Q: What does hybrid DFT (HSE06) give for Cd2CaGeSi in I4mm (at the lattice parameters of CaAg2GeSi)?
A: The D(E) averaged from about 0.2 eV below to about 0.2 eV above EF is 0.245 states/eV per atom.

Q: What does rVV10 give for Ga4In2P3Sb3 in P3m1?
A: The atomic volume is 27.6 Å3/atom.

Q: What does PET-OMat-S (machine-learned potential) give for Ca4SeTe3 in R3m?
A: The enthalpy of formation is -1.49 eV/atom.

Task: estimate the DFT (PBEsol) result for Ga2Cu3 in C2/m.
Answer: atomic volume 12.7 Å3/atom

Q: What does DFT (r2SCAN) give for Sn2SrCs2Se2S2 in C2/m?
A: The enthalpy of formation is -1.28 eV/atom.

Q: What does DFT (PBEsol) give for PbCu2GeCl6 in R-3?
A: The calculated minimum direct band gap is 1.898 eV.

Q: What does DFT (LDA) give for MgZrCo in Cmcm (at 6 GPa)?
A: The D(E) averaged from about 0.2 eV below to about 0.2 eV above EF is 0.609 states/eV per atom.

Q: What does PET-OMAD-S+D3(BJ) (machine-learned potential) give for BaMgPH in P63mc (-1% biaxial strain in the (0001) plane)?
A: The atomic volume is 21.2 Å3/atom.

Q: What does hybrid DFT (HSE06) give for SrO2 in Pna21 (on the lattice of CaO2)?
A: The highest Γ-point phonon frequency of the simulation cell is 1058 1/cm.

Task: estimate the SCAN+rVV10 result for Mo2TiWC4 in Pmm2 (remark: doubtful: it includes the strain energy of another functional's geometry).
Answer: enthalpy of formation -0.13 eV/atom

Q: What does hybrid DFT (HSE06) give for Mg3LaAl8 in P3m1?
A: The calculated bandgap energy is 0.00 eV.

Q: What does HISS give for SrCaLa4C2Sn2 in I4/mmm?
A: The atomic volume is 28.2 Å3/atom.

Task: estimate the HSE06+D3(BJ) result for CdI2-type SiS2 in P-3m1 (at 1.5 GPa).
Answer: calculated minimum direct band gap 2.877 eV

Task: estimate the hybrid DFT (HSE06) result for VTaB4 in P6/mmm.
Answer: D(E) averaged from about 0.2 eV below to about 0.2 eV above EF 0.262 states/eV per atom

Q: What does hybrid DFT (HSE06) give for ScZrRuCo in P4mm?
A: The frequency of the lowest Γ-point optical mode (negative values denote imaginary frequencies) is 130.0 1/cm.

Q: What does PET-OMAD-S (machine-learned potential) give for In2GaAs2Bi in Cm?
A: The bulk modulus K is 48 GPa.

Q: What does PET-OMat-S (machine-learned potential) give for Pt2RhMo3 in P4/mmm?
A: The Voigt–Reuss–Hill shear modulus is 135.7 GPa, the E_Hill is 347.2 GPa, the elastic modulus C11 is 498.7 GPa, the elastic modulus C12 is 86.85 GPa, the elastic modulus C13 is 194.3 GPa and the elastic modulus C33 is 406.4 GPa.

Task: estimate the MVS result for NiZnP in I4/mmm (at the lattice parameters of MgNiP).
Answer: D(E) averaged from about 0.2 eV below to about 0.2 eV above EF 0.268 states/eV per atom

Q: What does hybrid DFT (HSE06) give for rock-salt ZrC in Fm-3m (uniaxial strain ε = -1% along [111])?
A: The frequency of the lowest Γ-point optical mode (negative values denote imaginary frequencies) is 401.8 1/cm.

Q: What does hybrid DFT (HSE06) give for ZrSrN2 in P4/nmm?
A: The calculated minimum direct band gap is 2.311 eV.

Q: What does rVV10 give for Sb6S3Se2Te4 in Cm?
A: The d_min(Te–first shell) is 3.008 angstrom and the d_max from Te to its first coordination shell is 3.223 angstrom.

Q: What does hybrid DFT (HSE06) give for MgCd5S4Te2 in P3m1?
A: The calculated bandgap energy is 0.78 eV.

Q: What does PET-OMAD-S+D3(BJ) (machine-learned potential) give for Al3NP2 in C222?
A: The bulk modulus K is 114 GPa.

Q: What does DFT (r2SCAN) give for Zr8Se3S in Imm2?
A: The enthalpy of formation is -1.08 eV/atom.

Q: What does WC give for fluorite-type LuH2 in Fm-3m?
A: The enthalpy of formation is -0.74 eV/atom.
As measured, it has a formation enthalpy of -0.719 eV/atom.

Task: estimate the DFT (r2SCAN) result for TiV2SiC4 in P3m1 (remark: without LO-TO splitting).
Answer: highest optical phonon frequency at Γ 748 1/cm

Q: What does DFT (PBEsol) give for ZrMgNa2Te4 in P2/m?
A: The Voigt–Reuss–Hill shear modulus is 17.12 GPa, the E_Hill is 43.78 GPa, the VRH Poisson's ratio is 0.278, the speed of sound (longitudinal, polycrystalline) is 3.362 km s⁻¹, the shear sound speed (polycrystalline) is 1.863 km s⁻¹ and the θD from elastic constants is 202.8 K.

Q: What does PET-OMat-S (machine-learned potential) give for In6AuPt2Pd3 in Immm?
A: The shear sound speed (polycrystalline) is 1.457 km s⁻¹ and the θD from elastic constants is 185.2 K.

Task: estimate the revTPSS result for HfRuRh2B in P4/mmm.
Answer: atomic volume 13.6 Å3/atom

Q: What does hybrid DFT (HSE06) give for Zn2TiO4 in P-3m1?
A: The calculated bandgap energy is 4.74 eV.
Experimentally, Zn2TiO4 (cubic inverse spinel, Fd-3m) has an optical gap of 3.56 eV (direct Tauc plot, phase assigned within multiphase powder, diffuse reflectance Tauc plot).

Q: What does SCAN+rVV10 give for MgSe in Pmmn?
A: The atomic volume is 27.6 Å3/atom.

Task: estimate the DFT (PBEsol) result for ZnHf4P in I422.
Answer: elastic modulus C33 232.1 GPa, elastic modulus C44 97.56 GPa, ħω_p (directional average) 3.346 eV, bare in-plane plasma frequency ωp,ab 3.072 eV, intraband plasma frequency ωp (E ∥ c) 3.837 eV and ρ × λ (directional average) 13.65 10⁻¹⁶ Ω m²